formula, space group, system, functional, remark, result
CuRhTe₄, P2/m, 2 GPa, HSE06, without LO-TO splitting, highest optical phonon frequency at Γ 234 cm^-1
SbAsO₄, I4₁md, -, HSE06, -, calculated band gap Eg 2.2 eV
SnCa₂F₈, C2/m, shear strain of +0.75% between the [010] and [001] directions, r2SCAN, without LO-TO splitting, highest optical phonon frequency at Γ 626 cm^-1
CsRbLi2Se2, P4mm, -, optB88-vdW, -, electron band mass 0.26 m0